Simulation summary

Crystal	Space group	Theory	Volume [Å³/atom]
CrIr₃	R3̄m	DFT (r2SCAN)	13.8